Calculated properties

At the HSE06 ΔSCF on r2SCAN+rVV10 geometries level, a surface O atom (bonded to Si; accepting an H bond from N, accepting an H bond from O; level with the adsorbate-free surface's top heavy atom) beside reacted Zr(NEtMe)4 (turned into C12H34N4Zr (with H2 from the slab, on O)) on α-cristobalite SiO$_2$(101) with 4.9 Q³ silanols/nm² (adsorption density 0.61 nm⁻²) (remark: its lab check passed, but had no case like this; other products may be lower) shows an O 1s binding energy (referenced to the vacuum level of the adsorbate-free surface, calibrated to one measured line) of 534.95 eV and a ΔBE(O 1s) vs. the substrate peak of -3.00 eV.